Computed values

TaNiB (P-62m) by DFT (r2SCAN) => compression modulus 287 GPa
RhSbSe (P213) by DFT (r2SCAN) => compression modulus 122 GPa
tetragonal SrAu₂Al₂ intermetallic (No. 129) by DFT (r2SCAN) => compression modulus 83 GPa
RbIO3 (R3m) by r2SCAN+rVV10 => compression modulus 32 GPa
trigonal strontium bismuth oxide SrBi₂O₆ (No. 162) by DFT (r2SCAN) => compression modulus 83 GPa
cubic rubidium aluminum oxide RbAlO₂ (No. 227) by DFT (r2SCAN) => compression modulus 101 GPa
tetragonal sodium lithium fluoride Na₈Li₂₅F₃₃ (No. 139) by r2SCAN+rVV10 => compression modulus 69 GPa
half-Heusler LuNiBi (No. 216) by DFT (r2SCAN) => compression modulus 93 GPa
tetragonal europium tungsten nitride Eu₃W₂N₇ (No. 139) by DFT (PBE) => compression modulus 179 GPa
orthorhombic MnSiO₄ (No. 65) by r2SCAN+U => compression modulus 281 GPa
orthorhombic V₃SiN (No. 63) by DFT (r2SCAN) => compression modulus 237 GPa
BaHgO2 (P63/mmc) by r2SCAN+rVV10 => compression modulus 55 GPa
paraelectric hexagonal YMnO₃ by r2SCAN+U => compression modulus 171 GPa
orthorhombic barium europium titanium oxide BaEu₂TiO₅ (No. 71) by DFT (r2SCAN) => compression modulus 128 GPa
cubic LuVOs₂ intermetallic (No. 221) by DFT (r2SCAN) => compression modulus 213 GPa
triclinic chromium rhenium oxide CrReO₆ (No. 1) by DFT (r2SCAN) => compression modulus 36 GPa